Calculated properties

[DFT-PBEsol] orthorhombic Ga1 La1 Pd1 Y1 in Amm2, orthorhombic: computed VBM–CBM gap = 0.00 eV